Q: What does revPBE give for Ba2TiSnO6 (P4/mmm) (remark: doubtful: it includes the strain energy of another functional's geometry)?
A: The E_form is -2.42 eV/atom.